Computed values

Crystal & Symmetry & System & Method & Remark & Result \\
\hline
AmOCl (americium(III) oxychloride) & P4/nmm & (101) surface, 10.2 Å film & DFT-PBEsol & - & average nearest-neighbour interatomic distance 2.447 angstrom; distance between the top and bottom atomic planes of the slab 11.06 angstrom; minimum nearest-neighbour distance 2.151 angstrom \\
wolframite-type magnesium wolframate & - & arsenic substitutional on oxygen (AsO) (next to 1 W), 1 in 16 & hybrid DFT (HSE06) & - & lattice parameter a 4.868 angstrom; cell parameter along the b axis 6.377 angstrom; unit cell dimension c 4.930 angstrom; mean dopant–nearest-neighbour distance 1.981 angstrom; ΔV$_{atom}$/V$_{atom}$ 14.51 % \\
Nb2WMo4 & R3m & Sn substituting for Nb (site 1 of 2), 1 in 8 & DFT-PBEsol & - & ΔE$_{sub}$ 0.88 eV \\
BaMgAgGa & R3m & neutral Xe interstitial, 32-atom cell, from the pure elements & hybrid DFT (HSE06) & doubtful: it includes the strain energy of another functional's geometry & formation energy E$_f$ 3.37 eV \\
MoVTe$_4$ & P$\bar{3}$m1 & - & r2SCAN+rVV10 & - & calculated E$_{LUMO}$ − E$_{HOMO}$ 0.091 eV \\
In$_2$GaAlO$_6$ & R$\bar{3}$ & - & DFT (r2SCAN) & - & electron effective mass 0.26 m_e \\
KSbF6 & Fm-3m & (001) surface, 4.5 Å film & DFT-PBEsol & - & average nearest-neighbour interatomic distance 1.994 angstrom; distance between the top and bottom atomic planes of the slab 3.778 angstrom; minimum nearest-neighbour distance 1.889 angstrom \\
Ba$_2$VO$_4$ & P2$_1$/c & chlorine substitutional on oxygen (Cl$_{O}$) (site 3 of 4), 1 in 16 & DFT (r2SCAN) & - & ΔE$_{sub}$ 2.58 eV \\
permingeatite (Cu$_3$SbSe$_4$) & - & molybdenum substitutional on copper (MoCu) (site 1 of 2), 6.67% Mo & OFR2 & - & average DOS within approximately ±0.4 eV of the Fermi level 0.412 states/eV per atom \\
NiSn3 & P63/m & (10-10) surface, 12.2 Å film & DFT (r2SCAN) & - & work function Φ 4.30 eV \\
In$_4$GaTe$_3$Se$_2$ & R3m & (010) surface, 6.3 Å film & DFT-PBEsol & - & γ$_{surf}$ 0.35 J/m2 \\
Li$_2$Al$_2$SeTe$_3$ & C2 & - & MACE-MPA-0+D3(BJ) (machine-learned potential) & - & volume per atom 27.1 A^3/atom \\
FeCo2Pt & P4/mmm & neutral Co-on-Fe antisite, 32-atom cell & DFT-PBEsol & - & average DOS within approximately ±0.4 eV of the Fermi level 1.067 states/eV per atom; degree of spin polarisation around E$_F$ -41.84 %; total spin moment m$_s$ of the cell 50.15 Bohr magnetons; maximum local spin moment 2.780 Bohr magnetons \\
Cr$_4$GeSe$_8$ & F$\bar{4}$3m & neutral germanium on the selenium site (GeSe) (3-fold site), 26-atom cell, from the pure elements & DFT (LDA) & doubtful: it includes the strain energy of another functional's geometry & formation energy E$_f$ 2.32 eV \\
Cs$_2$TcF$_6$ & P$\bar{3}$m1 & (11$\bar{2}$0) surface, 9.3 Å film & DFT-PBEsol & - & γ$_{surf}$ 0.27 J/m2 \\
ordered PbSe$_{0.4}$Te$_{0.6}$ & Immm & - & hybrid DFT (HSE06) & - & lattice parameter a 4.501 angstrom; cell parameter along the b axis 6.404 angstrom; unit cell dimension c 22.56 angstrom; ρ$_{calc}$ 8.054 g/cc; average nearest-neighbour interatomic distance 3.135 angstrom; minimum nearest-neighbour distance 3.079 angstrom \\
Hf$_3$TiS$_5$Se$_3$ & Cm & two-dimensional crystal, 1 layer & r2SCAN+D3(BJ) & - & CBM depth below vacuum 5.40 eV \\
W$_4$MoS$_6$Te$_4$ & - & two-dimensional crystal & DFT (r2SCAN) & doubtful & ionization potential (IP) 5.00 eV \\
AlGa$_3$NPAs$_2$ & Cm & - & hybrid DFT (HSE06) & - & heat of formation -0.45 eV per atom \\
Hf$_2$Ni$_4$ZnAl & P$\bar{3}$m1 & - & PET-OMat-S (machine-learned potential) & - & volume per atom 14.4 A^3/atom \\
MnAlSi & Pnma & - & hybrid DFT (HSE06) & - & lattice parameter a 5.979 angstrom; cell parameter along the b axis 3.005 angstrom; unit cell dimension c 7.825 angstrom \\
Co3N & P6322 & As substituting for N, 16.7% As & DFT (r2SCAN) & - & average DOS within approximately ±0.4 eV of the Fermi level 0.866 states/eV per atom; degree of spin polarisation around E$_F$ -48.48 %; total spin moment m$_s$ of the cell 23.66 Bohr magnetons; maximum local spin moment 1.412 Bohr magnetons \\
BaPdSb2 & P21/m & neutral B interstitial, 32-atom cell, from the pure elements & DFT-PBEsol & - & formation energy E$_f$ 2.96 eV \\
CdZnSn2As4 & I-4 & - & PBEsol+D3(BJ) & doubtful: it includes the strain energy of another functional's geometry & heat of formation -0.05 eV per atom \\
Cs4RuO4 & C2/m & (010) surface, 13.2 Å film & r2SCAN+rVV10 & - & net spin moment 0.22 μB per atom \\
Pb$_4$CdTe$_5$ & C2/m & tin substitutional on lead (SnPb) (site 2 of 2), 1 in 12 & hybrid DFT (HSE06) & doubtful: it includes the strain energy of another functional's geometry & ΔE$_{sub}$ 0.41 eV \\
SrNi$_4$P$_2$ & Cmmm & - & PET-OMat-S (machine-learned potential) & - & Hill shear modulus 37.06 GPa; Young's modulus (Voigt–Reuss–Hill average) 97.19 GPa; polycrystalline Poisson's ratio ν (Hill average) 0.311; longitudinal wave velocity of the polycrystalline aggregate 4.728 km/s; speed of sound (shear waves, polycrystal) 2.474 km/s; θ$_D$ from elastic constants 333.7 K \\
RuIr3 & P4/mmm & (110) surface, 5.7 Å film & PET-OMat-S (machine-learned potential) & - & γ$_{surf}$ 3.05 J/m2 \\
KNaNb$_2$O$_6$ (NKN) & Pm & lithium substitutional on potassium (LiK), 1 in 4 & r2SCAN+rVV10 & - & ΔE$_{sub}$ 0.53 eV \\
HfMoSn$_2$Se$_8$ & - & gallium substitutional on tin (GaSn) in a sheet, 1 in 6 & DFT (r2SCAN) & doubtful: the cells may differ in a second way, such as a distortion that only some of them made, so their differences needn't come from the stated change & average DOS within approximately ±0.4 eV of the Fermi level 0.368 states/eV per atom \\
Mg$_2$PtSn & P4/mmm & - & MACE-MPA-0 (machine-learned potential) & - & Hill shear modulus 19.29 GPa; Young's modulus (Voigt–Reuss–Hill average) 52.30 GPa; elastic stiffness constant C$_{11}$ 89.73 GPa; elastic stiffness constant C$_{12}$ 43.83 GPa; elastic stiffness constant C$_{13}$ 51.26 GPa; elastic stiffness constant C$_{33}$ 72.00 GPa \\
TiNb$_2$Ge$_6$ & C222 & - & DFT (r2SCAN) & - & volume per atom 16.0 A^3/atom \\